DFT results

compound, space group, case, method, minimum F-Ta distance [Å], F offset from the closest perfect-lattice C position (a vacancy) [Å]
ditantalum carbide, No. 164, "V_C–F complex, F next to 6 Ta", r²SCAN, 2.34, 0.00